Relaxed structures from a DFT study of interstitial Cl at the Lomer edge dislocation in Ge (Fd-3m)

They can include metastable forms and reference structures, such as a clean host or a free molecule. Learned potentials proposed many of the starting structures, and made any amorphous part.

The defect in the dipole's cell (ClGe560, net moment 0.6 μB), relaxed in r2SCAN:
561
Lattice="19.962 -20.1924 -2.0262 19.9653 20.1924 1.9898 0 0 16.0607" pbc="T T T"
Ge 20.058 -18.034 -0.016
Ge 18.176 -16.552 -0.017
Ge 22.16 -16.59 -0.02
Ge 20.492 -12.273 -0.018
Ge 24.506 -12.273 -0.023
Ge 16.584 -12.221 -0.016
Ge 12.659 -12.093 -0.012
Ge 26.576 -10.851 -0.024
Ge 10.647 -10.767 -0.01
Ge 14.663 -10.77 -0.014
Ge 18.558 -10.801 -0.017
Ge 22.503 -10.824 -0.021
Ge 8.658 -6.775 -0.008
Ge 12.65 -6.775 -0.012
Ge 16.523 -6.612 -0.014
Ge 20.397 -6.495 -0.019
Ge 24.43 -6.461 -0.023
Ge 32.748 -6.38 0.001
Ge 28.581 -6.318 -0.041
Ge 10.653 -5.476 -0.01
Ge 6.795 -5.266 -0.008
Ge 14.512 -5.266 -0.012
Ge 18.358 -5.058 -0.016
Ge 22.336 -5.03 -0.02
Ge 26.403 -4.961 0
Ge 34.883 -4.975 -0.021
Ge 9.404 -1.312 -0.01
Ge 11.894 -1.312 -0.01
Ge 5.649 -0.821 -0.003
Ge 15.642 -0.82 -0.014
Ge 1.625 -0.744 0
Ge 19.65 -0.74 -0.015
Ge 23.649 -0.67 -0.002
Ge 37.523 -0.69 -0.03
Ge 33.422 -0.566 -0.016
Ge 30.713 -4.875 0.05
Ge 27.585 -0.375 0.109
Ge 19.694 -19.443 1.99
Ge 22.34 -15.156 1.988
Ge 18.359 -15.134 1.991
Ge 20.397 -13.7 1.988
Ge 24.43 -13.738 1.985
Ge 16.512 -13.595 1.991
Ge 10.651 -9.431 1.997
Ge 14.665 -9.43 1.994
Ge 18.56 -9.405 1.991
Ge 22.502 -9.372 1.987
Ge 26.577 -9.343 1.98
Ge 30.618 -9.338 1.98
Ge 8.639 -8.105 2
Ge 12.662 -8.105 1.996
Ge 16.589 -7.984 1.994
Ge 20.49 -7.924 1.99
Ge 24.505 -7.922 1.988
Ge 28.593 -7.823 1.982
Ge 10.651 -4.175 1.997
Ge 6.879 -3.905 2
Ge 14.424 -3.905 1.996
Ge 18.168 -3.642 1.991
Ge 22.138 -3.601 1.989
Ge 26.228 -3.487 1.991
Ge 34.985 -3.5 1.979
Ge 30.627 -3.212 1.965
Ge 8.879 -2.599 1.998
Ge 12.422 -2.6 1.997
Ge 5.204 -2.218 2.003
Ge 16.097 -2.217 1.993
Ge 20.038 -2.147 1.99
Ge 24.038 -2.099 1.991
Ge 37.173 -2.111 1.974
Ge 33.012 -1.98 1.983
Ge 28.178 -1.948 1.97
Ge 8.281 1.972 2.002
Ge 13.011 1.972 1.996
Ge 4.114 2.114 2.007
Ge 17.167 2.119 1.992
Ge 21.172 2.173 1.995
Ge 36.069 2.218 1.976
Ge 25.075 2.299 2.041
Ge 28.82 2.61 1.983
Ge 32.366 2.569 1.964
Ge 10.645 3.242 1.999
Ge 6.309 3.497 2.002
Ge 14.977 3.502 1.996
Ge 19.075 3.615 1.993
Ge 23.019 3.695 2.007
Ge 26.816 3.918 1.988
Ge 34.37 3.884 1.971
Ge 30.607 4.166 1.976
Ge 8.627 7.826 2
Ge 12.674 7.824 1.998
Ge 16.755 7.919 1.995
Ge 20.757 7.935 1.991
Ge 24.665 7.987 1.987
Ge 28.599 8.102 1.982
Ge 10.653 9.332 2.001
Ge 14.691 9.336 2
Ge 18.752 9.378 1.993
Ge 22.694 9.405 1.987
Ge 26.595 9.426 1.984
Ge 24.752 13.581 1.984
Ge 16.873 13.72 2.001
Ge 20.885 13.696 1.991
Ge 22.92 15.135 1.986
Ge 18.953 15.156 1.992
Ge 20.055 -18.035 3.997
Ge 18.176 -16.551 3.998
Ge 22.159 -16.59 3.994
Ge 20.492 -12.274 3.997
Ge 24.506 -12.27 3.991
Ge 16.583 -12.224 4.001
Ge 12.66 -12.095 4.003
Ge 10.65 -10.766 4.005
Ge 14.663 -10.771 4.002
Ge 18.557 -10.802 3.999
Ge 22.502 -10.824 3.994
Ge 26.576 -10.845 3.99
Ge 8.654 -6.774 4.007
Ge 12.647 -6.774 4.003
Ge 16.522 -6.612 4.001
Ge 20.394 -6.497 3.997
Ge 24.425 -6.454 3.993
Ge 28.558 -6.3 3.986
Ge 32.667 -6.305 3.984
Ge 10.65 -5.476 4.005
Ge 6.79 -5.266 4.007
Ge 14.511 -5.267 4.003
Ge 18.357 -5.059 3.999
Ge 22.333 -5.035 3.996
Ge 26.394 -4.954 3.993
Ge 34.829 -4.96 3.985
Ge 30.607 -4.766 3.976
Ge 9.404 -1.312 4.006
Ge 11.895 -1.312 4.005
Ge 5.645 -0.821 4.011
Ge 15.651 -0.821 4
Ge 1.615 -0.746 4.014
Ge 19.673 -0.744 3.998
Ge 23.7 -0.684 3.999
Ge 37.505 -0.692 3.981
Ge 33.397 -0.555 3.986
Ge 27.799 -0.541 3.991
Ge 7.872 0.555 4.009
Ge 13.424 0.558 4.003
Ge 3.769 0.695 4.013
Ge 17.521 0.702 3.998
Ge 21.548 0.761 3.996
Ge 25.564 0.845 3.998
Ge 35.626 0.822 3.983
Ge 29.348 1.311 3.985
Ge 31.844 1.298 3.984
Ge 10.647 4.776 4.007
Ge 6.441 4.959 4.01
Ge 14.849 4.962 4.003
Ge 18.906 5.044 4.001
Ge 22.866 5.096 4.01
Ge 26.741 5.277 3.994
Ge 34.465 5.25 3.98
Ge 30.611 5.468 3.986
Ge 8.598 6.309 4.008
Ge 12.695 6.311 4.006
Ge 16.82 6.458 4.004
Ge 20.835 6.518 4.003
Ge 24.727 6.618 3.994
Ge 28.614 6.772 3.99
Ge 32.607 6.767 3.985
Ge 14.711 10.824 4.017
Ge 18.765 10.824 4.002
Ge 22.703 10.797 3.995
Ge 26.601 10.765 3.991
Ge 24.677 12.212 3.992
Ge 12.708 12.327 4.034
Ge 16.769 12.265 4.009
Ge 20.776 12.273 3.998
Ge 19.123 16.591 3.999
Ge 23.098 16.552 3.995
Ge 21.223 18.04 3.996
Ge 19.693 -19.443 6.003
Ge 22.34 -15.155 6.001
Ge 18.359 -15.134 6.006
Ge 20.397 -13.7 6.004
Ge 24.431 -13.736 5.999
Ge 16.513 -13.594 6.011
Ge 10.65 -9.43 6.013
Ge 14.664 -9.43 6.009
Ge 18.558 -9.406 6.007
Ge 22.501 -9.371 6.002
Ge 26.574 -9.341 5.997
Ge 30.609 -9.329 5.994
Ge 8.637 -8.105 6.014
Ge 12.661 -8.105 6.011
Ge 16.588 -7.983 6.008
Ge 20.488 -7.926 6.005
Ge 24.502 -7.921 6
Ge 28.585 -7.818 5.996
Ge 10.65 -4.174 6.013
Ge 6.877 -3.905 6.014
Ge 14.425 -3.905 6.011
Ge 18.173 -3.642 6.006
Ge 22.149 -3.601 6.002
Ge 26.256 -3.49 5.999
Ge 34.96 -3.495 5.99
Ge 30.609 -3.234 5.994
Ge 8.878 -2.599 6.013
Ge 12.422 -2.601 6.012
Ge 5.2 -2.219 6.018
Ge 16.1 -2.217 6.008
Ge 20.046 -2.151 6.005
Ge 24.058 -2.104 6.003
Ge 37.158 -2.111 5.986
Ge 28.223 -1.962 5.998
Ge 32.985 -1.974 5.991
Ge 8.28 1.971 6.016
Ge 13.014 1.971 6.01
Ge 4.113 2.113 6.021
Ge 17.174 2.117 6.004
Ge 21.185 2.165 6.002
Ge 25.125 2.242 5.999
Ge 36.068 2.22 5.99
Ge 28.825 2.6 5.995
Ge 32.374 2.587 5.994
Ge 10.646 3.241 6.013
Ge 6.309 3.497 6.017
Ge 14.981 3.5 6.009
Ge 19.086 3.609 6.005
Ge 23.054 3.663 6.001
Ge 26.822 3.908 5.997
Ge 34.378 3.893 5.992
Ge 30.605 4.167 5.994
Ge 8.624 7.827 6.015
Ge 12.671 7.827 6.013
Ge 16.755 7.918 6.014
Ge 20.752 7.943 6.004
Ge 24.668 7.989 6
Ge 28.604 8.103 5.997
Ge 10.648 9.337 6.016
Ge 14.691 9.333 6.021
Ge 18.748 9.381 6.009
Ge 22.695 9.405 6.002
Ge 26.598 9.426 5.999
Ge 24.744 13.584 5.999
Ge 16.838 13.739 6.01
Ge 20.869 13.702 6.004
Ge 22.908 15.135 6.001
Ge 18.929 15.159 6.006
Ge 20.057 -18.034 8.009
Ge 18.176 -16.551 8.012
Ge 22.16 -16.589 8.008
Ge 20.492 -12.273 8.012
Ge 24.506 -12.27 8.007
Ge 16.584 -12.221 8.018
Ge 12.659 -12.094 8.018
Ge 10.647 -10.767 8.02
Ge 14.662 -10.77 8.017
Ge 18.558 -10.801 8.016
Ge 22.502 -10.823 8.009
Ge 26.575 -10.845 8.004
Ge 8.654 -6.775 8.022
Ge 12.647 -6.774 8.018
Ge 16.522 -6.612 8.016
Ge 20.394 -6.496 8.011
Ge 24.425 -6.455 8.006
Ge 28.558 -6.3 8.006
Ge 32.667 -6.306 8.001
Ge 10.65 -5.476 8.02
Ge 6.79 -5.266 8.022
Ge 14.511 -5.267 8.018
Ge 18.357 -5.059 8.014
Ge 22.333 -5.035 8.009
Ge 26.393 -4.954 8.005
Ge 34.829 -4.96 7.995
Ge 30.607 -4.766 8.012
Ge 9.404 -1.312 8.02
Ge 11.895 -1.312 8.019
Ge 5.644 -0.822 8.025
Ge 15.651 -0.821 8.015
Ge 1.615 -0.746 8.027
Ge 19.673 -0.744 8.011
Ge 23.7 -0.684 8.006
Ge 37.504 -0.692 7.992
Ge 33.396 -0.555 7.996
Ge 27.799 -0.541 8.004
Ge 7.871 0.555 8.023
Ge 13.425 0.557 8.017
Ge 3.769 0.695 8.028
Ge 17.521 0.702 8.011
Ge 21.549 0.76 8.008
Ge 25.564 0.845 8
Ge 35.625 0.822 7.995
Ge 29.348 1.311 8.005
Ge 31.844 1.299 8.004
Ge 10.645 4.776 8.02
Ge 6.441 4.959 8.024
Ge 14.848 4.96 8.015
Ge 18.908 5.04 8.01
Ge 22.866 5.095 7.992
Ge 26.742 5.276 8
Ge 34.465 5.25 8.004
Ge 30.611 5.467 8.003
Ge 8.597 6.31 8.022
Ge 12.693 6.309 8.018
Ge 16.823 6.451 8.015
Ge 20.836 6.516 8.003
Ge 24.728 6.616 8.004
Ge 28.615 6.771 8.003
Ge 32.607 6.767 8.001
Ge 14.687 10.849 8.018
Ge 18.755 10.831 8.014
Ge 22.699 10.799 8.008
Ge 26.599 10.766 8.005
Ge 24.674 12.213 8.006
Ge 16.755 12.275 8.016
Ge 20.769 12.275 8.01
Ge 12.673 12.37 8.019
Ge 19.111 16.593 8.013
Ge 23.092 16.552 8.01
Ge 21.215 18.038 8.01
Ge 19.703 -19.44 10.017
Ge 22.339 -15.157 10.017
Ge 18.357 -15.135 10.021
Ge 20.396 -13.701 10.019
Ge 24.43 -13.738 10.014
Ge 16.511 -13.595 10.026
Ge 10.65 -9.431 10.027
Ge 14.665 -9.43 10.024
Ge 18.561 -9.404 10.022
Ge 22.502 -9.372 10.017
Ge 26.577 -9.343 10.014
Ge 30.618 -9.338 10.009
Ge 8.638 -8.106 10.029
Ge 12.661 -8.106 10.026
Ge 16.589 -7.983 10.023
Ge 20.49 -7.923 10.02
Ge 24.504 -7.922 10.012
Ge 28.592 -7.823 10.009
Ge 10.65 -4.175 10.028
Ge 6.879 -3.906 10.029
Ge 14.423 -3.905 10.025
Ge 18.168 -3.642 10.02
Ge 22.137 -3.602 10.015
Ge 26.226 -3.486 10.006
Ge 34.985 -3.5 10.001
Ge 30.627 -3.212 10.023
Ge 8.879 -2.599 10.028
Ge 12.422 -2.6 10.027
Ge 5.203 -2.218 10.033
Ge 16.097 -2.217 10.023
Ge 20.038 -2.147 10.019
Ge 24.037 -2.099 10.015
Ge 37.173 -2.111 9.998
Ge 33.012 -1.98 9.999
Ge 28.176 -1.947 10.024
Ge 8.28 1.971 10.031
Ge 13.011 1.971 10.024
Ge 4.114 2.114 10.035
Ge 17.167 2.117 10.017
Ge 21.172 2.171 10.011
Ge 36.068 2.219 10.002
Ge 25.074 2.298 9.958
Ge 28.82 2.61 10.009
Ge 32.366 2.569 10.024
Ge 10.645 3.241 10.027
Ge 6.309 3.497 10.031
Ge 14.976 3.501 10.023
Ge 19.077 3.612 10.019
Ge 23.019 3.694 9.995
Ge 26.816 3.917 10.006
Ge 34.37 3.884 10.014
Ge 30.607 4.166 10.013
Ge 8.624 7.828 10.029
Ge 12.67 7.827 10.024
Ge 16.755 7.917 10.016
Ge 20.757 7.934 10.013
Ge 24.665 7.987 10.011
Ge 28.599 8.102 10.011
Ge 10.648 9.337 10.025
Ge 14.69 9.333 10.014
Ge 18.751 9.376 10.015
Ge 22.693 9.403 10.013
Ge 26.595 9.425 10.012
Ge 24.744 13.583 10.013
Ge 16.838 13.739 10.022
Ge 20.87 13.701 10.018
Ge 22.908 15.135 10.016
Ge 18.929 15.158 10.02
Ge 30.71 -4.874 11.938
Ge 27.585 -0.376 11.887
Ge 20.055 -18.034 12.027
Ge 18.174 -16.551 12.028
Ge 22.159 -16.591 12.024
Ge 20.492 -12.274 12.027
Ge 24.505 -12.273 12.022
Ge 16.584 -12.22 12.031
Ge 12.658 -12.092 12.033
Ge 26.576 -10.851 12.019
Ge 10.646 -10.767 12.035
Ge 14.662 -10.77 12.032
Ge 18.558 -10.8 12.03
Ge 22.502 -10.824 12.024
Ge 8.657 -6.776 12.037
Ge 12.649 -6.775 12.033
Ge 16.523 -6.612 12.031
Ge 20.397 -6.495 12.028
Ge 24.429 -6.461 12.022
Ge 32.746 -6.378 11.986
Ge 28.579 -6.318 12.033
Ge 10.652 -5.476 12.035
Ge 6.795 -5.267 12.037
Ge 14.512 -5.266 12.033
Ge 18.357 -5.058 12.029
Ge 22.336 -5.031 12.025
Ge 26.402 -4.96 11.999
Ge 34.882 -4.976 12
Ge 9.404 -1.313 12.036
Ge 11.894 -1.313 12.035
Ge 5.649 -0.82 12.04
Ge 15.641 -0.82 12.03
Ge 1.624 -0.744 12.041
Ge 19.648 -0.741 12.024
Ge 23.648 -0.67 12.009
Ge 37.522 -0.69 12.002
Ge 33.422 -0.566 11.997
Ge 7.874 0.556 12.038
Ge 13.419 0.559 12.032
Ge 3.774 0.697 12.042
Ge 17.507 0.706 12.027
Ge 21.514 0.77 12.023
Ge 35.638 0.822 12.011
Ge 25.43 0.948 11.967
Ge 29.311 1.32 12.026
Ge 31.823 1.263 12.027
Ge 10.646 4.776 12.035
Ge 6.441 4.959 12.039
Ge 14.847 4.962 12.03
Ge 18.904 5.044 12.025
Ge 22.866 5.09 12.017
Ge 26.733 5.276 12.016
Ge 34.462 5.251 12.018
Ge 30.606 5.472 12.017
Ge 8.597 6.309 12.036
Ge 12.694 6.311 12.032
Ge 16.818 6.458 12.027
Ge 20.835 6.515 12.022
Ge 24.722 6.619 12.019
Ge 28.608 6.771 12.019
Ge 32.605 6.768 12.016
Ge 14.711 10.824 12.019
Ge 18.767 10.821 12.023
Ge 22.703 10.795 12.021
Ge 26.6 10.764 12.02
Ge 24.676 12.211 12.02
Ge 12.707 12.328 12.005
Ge 16.77 12.263 12.021
Ge 20.776 12.272 12.023
Ge 19.123 16.591 12.027
Ge 23.098 16.552 12.024
Ge 21.222 18.04 12.024
Ge 19.703 -19.441 14.037
Ge 22.339 -15.157 14.033
Ge 18.358 -15.135 14.037
Ge 20.396 -13.701 14.034
Ge 24.43 -13.739 14.029
Ge 16.511 -13.595 14.037
Ge 10.65 -9.431 14.043
Ge 14.665 -9.429 14.039
Ge 18.561 -9.404 14.037
Ge 22.503 -9.372 14.032
Ge 26.576 -9.351 14.027
Ge 30.625 -9.346 14.025
Ge 8.638 -8.106 14.045
Ge 12.662 -8.105 14.041
Ge 16.59 -7.983 14.039
Ge 20.491 -7.924 14.035
Ge 24.508 -7.924 14.03
Ge 28.597 -7.844 14.027
Ge 10.654 -4.175 14.043
Ge 6.887 -3.907 14.045
Ge 14.422 -3.905 14.041
Ge 18.156 -3.643 14.036
Ge 22.102 -3.599 14.032
Ge 26.109 -3.555 14.03
Ge 31.3 -3.646 14.024
Ge 35.172 -3.546 14.02
Ge 8.884 -2.6 14.043
Ge 12.422 -2.6 14.043
Ge 5.218 -2.218 14.048
Ge 16.09 -2.215 14.039
Ge 20.015 -2.142 14.035
Ge 23.976 -2.07 14.034
Ge 37.271 -2.11 14.016
Ge 33.287 -2.017 14.02
Cl 29.889 -1.771 14.032
Ge 27.485 -1.559 14.029
Ge 8.281 1.972 14.046
Ge 13.009 1.973 14.04
Ge 17.163 2.12 14.035
Ge 21.166 2.175 14.033
Ge 36.066 2.219 14.02
Ge 25.076 2.284 14.029
Ge 28.805 2.622 14.026
Ge 32.353 2.57 14.024
Ge 10.645 3.242 14.043
Ge 6.309 3.497 14.047
Ge 14.975 3.503 14.039
Ge 19.072 3.617 14.035
Ge 23.021 3.689 14.031
Ge 26.8 3.922 14.027
Ge 34.364 3.881 14.023
Ge 30.599 4.17 14.025
Ge 8.626 7.825 14.044
Ge 12.675 7.824 14.04
Ge 16.755 7.919 14.036
Ge 20.757 7.934 14.032
Ge 24.665 7.986 14.029
Ge 28.598 8.102 14.027
Ge 10.653 9.331 14.041
Ge 14.691 9.336 14.036
Ge 18.752 9.377 14.034
Ge 22.693 9.404 14.03
Ge 26.594 9.425 14.028
Ge 24.751 13.581 14.028
Ge 16.873 13.719 14.03
Ge 20.885 13.696 14.031
Ge 22.919 15.134 14.031
Ge 18.952 15.156 14.033
Ge 4.114 2.114 14.051
Ge 13.419 0.559 16.048
Ge 17.507 0.706 16.044
Ge 21.514 0.772 16.044
Ge 35.639 0.822 16.028
Ge 29.311 1.321 16.026
Ge 31.824 1.263 16.021
Ge 14.848 4.961 16.048
Ge 18.904 5.045 16.045
Ge 22.867 5.09 16.045
Ge 26.733 5.277 16.039
Ge 34.462 5.251 16.027
Ge 30.606 5.472 16.032
Ge 12.695 6.31 16.05
Ge 16.818 6.459 16.047
Ge 20.836 6.516 16.043
Ge 24.722 6.62 16.039
Ge 28.608 6.771 16.035
Ge 32.605 6.768 16.03
Ge 14.71 10.829 16.048
Ge 18.767 10.823 16.044
Ge 22.703 10.795 16.039
Ge 26.6 10.765 16.036
Ge 24.677 12.212 16.037
Ge 12.704 12.337 16.049
Ge 16.771 12.267 16.046
Ge 20.777 12.274 16.041
Ge 23.123 16.549 16.04
Ge 19.188 16.582 16.043
Ge 21.259 18.039 16.041
Ge 7.874 0.556 16.055
Ge 3.774 0.696 16.059
Ge 25.431 0.948 16.092
Ge 10.646 4.776 16.052
Ge 6.441 4.958 16.055
Ge 8.598 6.309 16.053
